| Formula | Space group | Case | Method | Result |
|---|---|---|---|---|
| Hg2SiS4 | I-42m | (101) surface, 15.1 Å film | DFT-LDA | VBM depth below vacuum 6.36 eV |
| AlB2-type zirconium boride (10-11) surface | P6/mmm, No. 191 | film 6.5 angstroms in thickness | optB88-vdW | DOS near E_F (about ±0.2 eV) 0.331 states/eV per atom |
| TaAsO5 (100) surface | P4/n, No. 85 | film 6.6 angstroms in thickness | DFT (PBEsol) | electron affinity χ 5.42 eV |
| Ti2WCr3 | P4/mmm | - | DFT (r2SCAN) | compression modulus 155 GPa |